Compound, System, Theory, Remark, Free-surface segregation energy from a substitutional site in bulk Mo (negative if bound) (solute at its most stable site on either fracture surface) [eV]
Al at the Σ19 symmetric tilt grain boundary of bcc Mo with boundary plane (116) and tilt axis [1-10], A = 0.61 nm² per solute, DFT (r2SCAN), not checked against measurements, -1.25